{"compound": "CuAu-ordered GaInP2", "space_group": "P-4m2", "method": "HSE06", "volume [Å³/atom]": 23}